At the r²SCAN level, the neutral As vacancy in LiBeAs (P6_3mc) (72-atom cell, from the pure elements) shows a formation energy of 4.36 eV.